DFT results

NaLaMgWO6 (C2/m) by r2SCAN → gap slope with pressure 12.3 meV/GPa, computed gap slope with log volume -1.69 eV, computed least direct gap slope with log volume -1.16 eV, hydrostatic bulk modulus 137 GPa
Na₂O₃Pt (#70) by r2SCAN → gap slope with pressure 32.9 meV/GPa, computed gap slope with log volume -3.78 eV, computed least direct gap slope with log volume -4.06 eV, hydrostatic bulk modulus 115 GPa
ZnAl₂Te₄ (zinc aluminum telluride) (#111) by r2SCAN+rVV10 → gap slope with pressure -48.3 meV/GPa, computed gap slope with log volume 1.98 eV, computed least direct gap slope with log volume 1.88 eV, hydrostatic bulk modulus 41.0 GPa
C13H9CoN5O5 (C2/c) by r2SCAN+rVV10 → gap slope with pressure -29.3 meV/GPa, computed gap slope with log volume 0.73 eV, computed least direct gap slope with log volume 0.74 eV, log moment slope with log volume -0.02, hydrostatic bulk modulus 25.1 GPa
Y2Si2O7 (P21/m) by r2SCAN → gap slope with pressure 23.0 meV/GPa, computed gap slope with log volume -2.89 eV, computed least direct gap slope with log volume -2.89 eV, hydrostatic bulk modulus 126 GPa; vs experiment: Y2Si2O7 (γ, P21/c): bulk modulus = 112 GPa (ceramic)
Mn₄O₁₃Sr₇ (#14) by r2SCAN+U → gap slope with pressure 9.9 meV/GPa, computed gap slope with log volume -0.88 eV, computed least direct gap slope with log volume -0.85 eV, log moment slope with log volume 0.22, hydrostatic bulk modulus 89.3 GPa
ZnCr₂O₇ (zinc bichromate) (#4) by r2SCAN → gap slope with pressure 14.3 meV/GPa, computed gap slope with log volume -0.11 eV, computed least direct gap slope with log volume 0.07 eV, hydrostatic bulk modulus 7.5 GPa
Ba₂O₂₁Se₂Ta₆ (#12) by r2SCAN → gap slope with pressure 22.2 meV/GPa, computed gap slope with log volume -3.13 eV, computed least direct gap slope with log volume -3.34 eV, hydrostatic bulk modulus 141 GPa
Cr₃O₂₄P₆Ti (#1) by r2SCAN+U → gap slope with pressure 24.9 meV/GPa, computed gap slope with log volume -1.48 eV, computed least direct gap slope with log volume -1.98 eV, log moment slope with log volume 0.96, hydrostatic bulk modulus 59.4 GPa
Ba₄Nb₂O₁₂W (#160) by r2SCAN → gap slope with pressure 10.4 meV/GPa, computed gap slope with log volume -1.22 eV, computed least direct gap slope with log volume -1.22 eV, hydrostatic bulk modulus 117 GPa
GaSeS (P1) by r2SCAN+rVV10 → gap slope with pressure 71.9 meV/GPa, computed gap slope with log volume -1.75 eV, computed least direct gap slope with log volume -1.76 eV, hydrostatic bulk modulus 24.3 GPa
C2H8Li2N8O8 (C2/c) by r2SCAN+rVV10 → gap slope with pressure -52.5 meV/GPa, computed gap slope with log volume 1.64 eV, computed least direct gap slope with log volume 1.44 eV, hydrostatic bulk modulus 31.2 GPa
CoPS (cobalt phosphosulphide) (#29) by r2SCAN → gap slope with pressure 6.3 meV/GPa, computed gap slope with log volume -1.00 eV, computed least direct gap slope with log volume -1.97 eV, hydrostatic bulk modulus 159 GPa
C₄H₇CuNO₅ (#14) by r2SCAN+rVV10 → gap slope with pressure -12.7 meV/GPa, computed gap slope with log volume 0.31 eV, computed least direct gap slope with log volume 0.09 eV, log moment slope with log volume 0.02, hydrostatic bulk modulus 24.1 GPa
NiO₆RhTe (#102) by r2SCAN+U → gap slope with pressure 0.9 meV/GPa, computed gap slope with log volume -0.18 eV, computed least direct gap slope with log volume -0.92 eV, log moment slope with log volume 0.00, hydrostatic bulk modulus 210 GPa
YIrF7 (P21/c) by r2SCAN → gap slope with pressure -6.9 meV/GPa, computed gap slope with log volume 0.38 eV, computed least direct gap slope with log volume 0.33 eV, log moment slope with log volume 0.04, hydrostatic bulk modulus 54.1 GPa
Fe3TeO8 (P2) by r2SCAN+U → gap slope with pressure 8.8 meV/GPa, computed gap slope with log volume -1.68 eV, computed least direct gap slope with log volume -2.07 eV, log moment slope with log volume 0.17, hydrostatic bulk modulus 191 GPa
Ga₂La₈O₁₉Ti₂ (#6) by r2SCAN → gap slope with pressure -3.1 meV/GPa, computed gap slope with log volume 0.35 eV, computed least direct gap slope with log volume 0.35 eV, hydrostatic bulk modulus 116 GPa
Ca₃TeO₆ (tricalcium tellurate) (#14) by r2SCAN → gap slope with pressure 62.1 meV/GPa, computed gap slope with log volume -7.80 eV, computed least direct gap slope with log volume -8.38 eV, hydrostatic bulk modulus 125 GPa
C₁₀H₇F₂MnO₂ (#2) by r2SCAN+rVV10 → gap slope with pressure -6.6 meV/GPa, computed gap slope with log volume 0.09 eV, computed least direct gap slope with log volume -0.29 eV, hydrostatic bulk modulus 13.4 GPa
CoKO₂ (#129) by r2SCAN+U → gap slope with pressure 1.2 meV/GPa, computed gap slope with log volume -0.08 eV, computed least direct gap slope with log volume -0.30 eV, log moment slope with log volume 0.07, hydrostatic bulk modulus 71.8 GPa
F₁₁NaZnZr₂ (#12) by r2SCAN → gap slope with pressure -20.6 meV/GPa, computed gap slope with log volume 1.56 eV, computed least direct gap slope with log volume 1.66 eV, hydrostatic bulk modulus 75.8 GPa
CuCoGaF6 (P-31c) by r2SCAN+U → gap slope with pressure -26.8 meV/GPa, computed gap slope with log volume 1.63 eV, computed least direct gap slope with log volume 1.63 eV, log moment slope with log volume 0.02, hydrostatic bulk modulus 61.0 GPa
Ag₂Mg₂O₆Se (#12) by r2SCAN → gap slope with pressure 27.2 meV/GPa, computed gap slope with log volume -2.05 eV, computed least direct gap slope with log volume -1.40 eV, hydrostatic bulk modulus 75.5 GPa